Within rVV10, a sheet of HfZr3Se8 [R-3m] (3 layers) is found to have an average electron effective mass of 0.35 m0.
Within BLYP, Y<sub>4</sub>CaSrO<sub>8</sub> [F-43m, No. 216] is found to have an average electron effective mass of 0.44 m0.
Within EV93, Mg2HgSe2Te [Cmc21] (remark: doubtful) is found to have an average electron effective mass of 0.21 m0.
SnGeSi<sub>4</sub>N<sub>8</sub> [Pm, No. 6] was studied in TPSS, where its average electron effective mass equals 0.42 m0.